compound, system, method, remark, maximum recoil energy of any Si target atom [eV], maximum recoil energy of any O target atom [eV], maximum recoil energy of any H target atom [eV], maximum recoil energy of any F target atom [eV]
"α-quartz SiO2(0001) with 9.7 geminal silanol groups/nm², dosed with 2.8 HF/nm²", "one impact of a neutral 50 eV Ar atom, incident along the normal, on a line that passes 1.49 Å from H 2.4 Å above the top and 1.65 Å from O 1.6 Å above the top, slab at 0 K", r²SCAN molecular dynamics, "the total energy wasn't well conserved; one trajectory, not a mean", 3.58, 21.16, 2.06, 0.44